First-principles data

formula  symmetry  method  remark  result  experimental value
Fm-3m Cu(111) on P6/mmm AlB2(0001)  -  r2SCAN+rVV10  -  work of separation (WoS) 3.33 J m-2; closest atomic contact across the interface 2.05 angstrom; contact potential difference Φ(film) − Φ(substrate) -1.24 eV  -
P42/nmc ZrO2(001) on Pa-3 RuSe2(100)  -  r2SCAN+rVV10 with HSE06 band edges  -  valence-band edge of the film above that of the substrate -2.33 eV; conduction-band edge of the film above that of the substrate 2.14 eV  -
monolayer WSSe (S side down) in contact with Au(111)  -  r2SCAN+rVV10 with HSE06 band edges  this method failed a lab check: a barrier's change between two contacts, against spectra  barrier height Φ_Bn 0.602 eV; barrier height Φ_Bp 1.33 eV  -
orthorhombic Sr2SnS4(100) grown on rhombohedral Sb2Te3(0001)  -  r2SCAN+rVV10  -  work of separation (WoS) 0.272 J m-2; closest atomic contact across the interface 3.24 angstrom; interface dipole barrier -0.269 eV  -
cubic SrO(100) on t-HfO2(101), fit 4  -  r2SCAN+rVV10 with HSE06 band edges  -  valence-band edge of the film above that of the substrate 2.01 eV; conduction-band edge of the film above that of the substrate 0.475 eV  -
Gd on ZnTe(001)  -  r2SCAN with HSE06 band edges  this method failed a lab check: a barrier's change between two contacts on one III–V crystal; this method failed a lab check: a barrier's change between two nitrides or other such compounds on Si or Ge; 4f levels left out  barrier height Φ_Bn 1.06 eV; barrier height Φ_Bp 0.900 eV  -
3C-Ag(111) grown on monoclinic LuTaO4(010)  -  r2SCAN+rVV10  -  closest atomic contact across the interface 2.53 angstrom; interface dipole barrier 0.509 eV  -
Pm-3m PrHg(110) on Ia-3 Dy2O3(110)  -  r2SCAN+rVV10  this method failed a lab check: work of separation  work of separation (WoS) 2.01 J m-2  -
PbI2 on WS2  -  r2SCAN+rVV10  -  interface binding energy 11.9 meV/Å²; interlayer spacing 3.57 angstrom; interfacial dipole step ΔV -0.0548 eV  -
P6/mmm AlB2(10-12) on I4/mmm NbGa3(001)  -  r2SCAN+rVV10  -  work of separation (WoS) 2.69 J m-2; closest atomic contact across the interface 2.18 angstrom; contact potential difference Φ(film) − Φ(substrate) 0.544 eV  -
A15 Nb3Au(100) grown on cubic MgS(100)  -  r2SCAN+rVV10  this method failed a lab check: work of separation  work of separation (WoS) 1.44 J m-2  -
Fm-3m HfO2(110) on P4/nmm BiOF(001)  -  r2SCAN+rVV10 with HSE06 band edges  -  valence-band edge of the film above that of the substrate 0.791 eV; conduction-band edge of the film above that of the substrate 2.02 eV  -
rhombohedral Al2O3(0001) grown on cubic AlAs(110), fit 2  -  r2SCAN+rVV10  -  work of separation (WoS) 1.09 J m-2; closest atomic contact across the interface 1.71 angstrom; interface dipole barrier -1.19 eV  -
SrPd2Bi2  P21/m  r2SCAN+rVV10  -  bulk modulus B_0 75 GPa  -
I4/mmm ZrAl3(101) on F-43m ScNiSb(110)  -  r2SCAN+rVV10  -  closest atomic contact across the interface 2.24 angstrom; interface dipole barrier 0.843 eV  -
Mn2Fe3Ga3  Cm  r2SCAN meta-GGA  -  D_calc 7.69 g/cc; decomposition energy (negative if stable) 72 meV atom⁻¹; E_coh 3.73 eV per atom; density of states at the Fermi level 0.52 per eV per atom  -
body-centered cubic Nb(110) grown on hexagonal VP(10-10)  -  r2SCAN+rVV10  -  work of separation (WoS) 4.26 J m-2; closest atomic contact across the interface 2.40 angstrom; contact potential difference Φ(film) − Φ(substrate) -0.118 eV  -
orthorhombic GeS(001) on cubic SrZrO3(110)  -  r2SCAN+rVV10 with HSE06 band edges  -  valence-band edge of the film above that of the substrate 2.76 eV; conduction-band edge of the film above that of the substrate -0.398 eV  -
CsIr2Sb2  I4/mmm  r2SCAN+rVV10  -  D_calc 9.26 g/cc; E_coh 4.68 eV per atom; density of states at the Fermi level 0.29 per eV per atom  -
Pm-3m ScF3(110) on P63/mmc WSe2(0001)  -  r2SCAN+rVV10  -  work of separation (WoS) 0.122 J m-2; closest atomic contact across the interface 3.16 angstrom; interface dipole barrier 0.0480 eV  -
trigonal La2O3(01-11) on cubic Ge(111), fit 2  -  r2SCAN+rVV10 with HSE06 band edges  -  valence-band edge of the film above that of the substrate -3.44 eV; conduction-band edge of the film above that of the substrate 1.17 eV  -
R-3m MgAl2Se4(0001) on Pbam Ca2SnO4(010)  -  r2SCAN+rVV10  -  work of separation (WoS) 0.378 J m-2; closest atomic contact across the interface 3.12 angstrom; interface dipole barrier -0.763 eV  -
NaCl-type BaO  -  r2SCAN meta-GGA  -  D_calc 5.97 g/cc; decomposition energy (negative if stable) -514 meV atom⁻¹; E_coh 5.19 eV per atom  density = 5.992 g/cm³ (rock salt, 298 K, X-ray density), cohesive energy = 235 kcal/mol (six-coordinate structure)
Ag2SiO3  P212121  r2SCAN meta-GGA  -  D_calc 6.01 g/cc; decomposition energy (negative if stable) 13 meV atom⁻¹; E_coh 4.73 eV per atom  density = 6070 kg/m³ (orthorhombic)